[r2SCAN] amorphous InGaZnO4, O atom (bonded to 1 In, 2 Ga and 1 Zn; 3.28 Å from the defect) at an O vacancy (charge 0; the missing O was bonded to 1 In, 1 Ga and 1 Zn; nearest metals Ga at 1.8 Å, In at 2.1 Å, Zn at 2.4 Å, Ga at 2.8 Å and Ga at 3.2 Å) (remark: not checked against measurements; a learned potential made the glass; it may ionize in a larger cell; with the core hole its sign may differ): initial-state O 1s core-level shift (CLS) from the mean O binding energy in the defect-free film = 0.50 eV, O 1s BE shift (initial state only, same atom, defective minus pristine) = 0.03 eV